First-principles data

Calculations on a Si vacancy with added 4 H near the interface of SiO2 on the polar faces of 4H-SiC (0.7 Å into the 4H-SiC from interface 1, the Si face, (0001), of 4H-SiC against SiO2) with hybrid DFT (HSE06) (remark: one site in one model; the defect moves or rebonds away from this site; includes a wider rearrangement of the stack; not checked against measurements) yield a binding energy (positive if bound) relative to 4 separate atoms of interstitial H 7.0 Å into the 4H-SiC (Fermi level at the VBM of 4H-SiC) of 5.41 eV and a binding energy (positive if bound) relative to 4 separate atoms of interstitial H 7.0 Å into the 4H-SiC (Fermi level at mid-gap of 4H-SiC) of 14.42 eV.